Simulation summary

gaseous ZnMe(OEt), name: ethoxo(methyl)zinc by ωB97M-V//ωB97X-D3(BJ) → oxygen 2p content of the orbital vacated by vertical electron removal 74 %, hydrogen 1s content of the orbital vacated by vertical electron removal 16 %, carbon 2p content of the orbital vacated by vertical electron removal 5 %, r_rms (ionized orbital, vertical ionization) 1.4 Å
gaseous Si(GeH3)Cl3, name: trichloro(germyl)silane by CCSD(T)//ωB97X-D3(BJ) → ionization energy without geometry relaxation 10.61 eV
elementary step CHC* → C2* + H* at the Ni/Si-terminated (111) surface of NiSi by optB88-vdW//rev-vdW-DF2 (remark: not checked against measurements) → reaction energy for separately adsorbed reactants and products -0.06 eV
amorphous In-Ga-Zn oxide (In:Ga:Zn = 3:2:1), In atom (bonded to 6 O; 3.27 Å from the defect) at interstitial H (charge -1; as H on metal; nearest metals Ga at 1.8 Å, In at 2.0 Å, Zn at 2.4 Å, In at 2.5 Å and Ga at 2.8 Å) by LAK on r²SCAN geometries (remark: such values missed their lab check, which had only other elements; a learned potential made the glass; usually not the lowest form at this charge; includes a lasting rearrangement of the glass) → quadrupole coupling constant C_Q of ¹¹⁵In 261 MHz
hexagonal elemental ruthenium in P63/mmc, Cu diffusing by the vacancy mechanism, on Ru's site, paired with a vacancy of Ru by RPBE on r²SCAN geometries (remark: the same calculation in r2SCAN missed its lab check on differences between solutes) → activation energy for diffusion including vacancy formation, thermal equilibrium vacancies 4.37 eV, E_a for diffusion at constant c_v 1.73 eV
unsupported (001) nanosheet comprising 6 cationic layers of antipolar Pbca-Hf0.5Zr0.5O2, indexed on a 10.0 × 5.2 × 5.1 Å cell, Hf and Zr in alternate planes, with 5 H2O taken up on each face per 53 Å² cell by one-shot HSE06 on r²SCAN+rVV10 orbitals and geometries (remark: not checked against measurements; some molecules are loosely bound and turn easily; sensitive to the arrangement of H; the k-mesh can miss a band edge) → energy from the valence band maximum to the vacuum level (average of both surfaces) 7.33 eV, χ (mean of both faces) 1.52 eV, calculated energy gap (counting any surface states) 5.81 eV
gaseous CFCl2, name: dichlorofluoromethyl radical by ωB97M-V without VV10//ωB97X-D3(BJ) → molecular dipole moment 0.48 D
one F atom replacing one O atom in amorphous In-Ga-Zn oxide (In:Ga:Zn atomic ratio 3:1:1), at an O site originally bonded to Zn at 2.00 Å, Zn at 2.06 Å, In at 2.12 Å, In at 2.21 Å by DFT-r2SCAN (remark: a learned potential made the glass; not checked against measurements; one site in one model; in a larger cell the conduction band may take its electrons) → (1−/1+) thermodynamic transition level below the conduction band edge -0.96 eV
V_O + N near the interface of a-SiO2 on a-InGaZnO4 (model 2), 0.5 Å into the amorphous InGaZnO4 from interface 2 by DFT-HSE06 (remark: one site in one model; shallow levels aren't counted; includes a wider rearrangement of the stack) → stable charge state at the VBM of amorphous InGaZnO4 3 e, stable charge q with the Fermi energy at the amorphous InGaZnO4 conduction-band edge -1 e
the aqueous cleavage of the Si-C bond of Si(OH)3-C≡CH (a cluster model of a low-k film, as made or after a plasma) by HF, 3 further explicit waters, etchant at 1 mol/L, associative path by r²SCAN-D4/SMD//B3LYP-D4 (remark: this method missed its lab check; the change with temperature is unreliable) → log₁₀(k_TST/s⁻¹) per bond (80 °C, [etchant] = 1 M) 0.2
Si2H6 on an a-InGaZnO4 surface with an OH density of 6.9 nm⁻², coverage 0.86 per nm², intact by r²SCAN+rVV10 (remark: one small patch, and a learned potential made the glass; the surface is metastable, as it has a lower form; at best metastable, as a reacted form is lower in r2SCAN+rVV10) → deformation energy of the surface 0.01 eV, distortion energy of the adsorbate, E_dist,ads 0.03 eV, interaction energy between the deformed adsorbate and the deformed surface -0.58 eV, nonlocal vdW term of the adsorption energy -0.27 eV
gas-phase reaction AsH2(NMe2) → AsH + HNMe2 by r²SCAN-D4//PBE0-D3(BJ) (remark: not checked against measurements) → enthalpy change of the reaction at 298 K 125.5 kJ/mol
aqueous half-reaction [Fe(C2H7NO)(H2O)5]³⁺ + e⁻ ⇌ [Fe(C2H7NO)(H2O)4]²⁺ + H2O, ligand, in any protonation state: ethanolamine by r²SCAN-D4/SMD//B3LYP-D4 with 12 explicit outer waters (remark: the method's mean absolute error on like measurements is 0.30 V) → standard reduction potential E° versus the standard hydrogen electrode 0.31 V
pristine m-HfO2(-111), ordered monolayer of the thiol C7H8S (R-SH → RS* + H*, R = benzyl, H* on a surface anion) by rev-vdW-DF2 (remark: this kind of calculation missed its lab check; at one density or more, protons moved, so the layer isn't quite the equation's product) → packing density with the lower energy per molecule (2.29 vs. 4.58) 2.29 molecules/nm²
product complex of the gas-phase ligand exchange Co(acac)2 + AlH3 → CoH(acac) + AlH2(acac), quartet; acac: acetylacetonate by ωB97M-V//ωB97X-D3(BJ) (remark: not checked against measurements) → enthalpy relative to the separated reactants at 298 K -155.6 kJ/mol
tetragonal Zr2PdH2 in I4/mmm, r2SCAN structure by DFT-PBEsol → ρ₀λ product along a (constant mean free path approximation) 9.17 ×10⁻¹⁶ Ω m², ρλ along the c axis at constant λ 9.34 ×10⁻¹⁶ Ω m², ρ·λ (constant-MFP model, with ρ taken as 3/Tr σ) 9.22 ×10⁻¹⁶ Ω m²